AgAlSnSe₄ (Imma), Br_Se defect (next to 1 Ag, 2 Al and 1 Sn), 1 in every 16 substituted
functional: PBEsol
substitution energy E_sub: -0.44 eV

wurtzite-stannite Cu₂HgSiSe₄, Fe_Hg defect, 1 in every 4 substituted
functional: PET-OMat-S+D3(BJ) (machine-learned potential)
substitution energy E_sub: 0.35 eV